Ca2PrRh (space group No. 62) / DFT-r2SCAN / bulk modulus: 33 GPa
Mg2MnPd6 (space group Pnma) / DFT-r2SCAN / bulk modulus: 136 GPa
MnIrO4 (space group No. 109) / r2SCAN+rVV10 / bulk modulus: 277 GPa
CdBe3Se4 (space group No. 160) / DFT-r2SCAN / bulk modulus: 68 GPa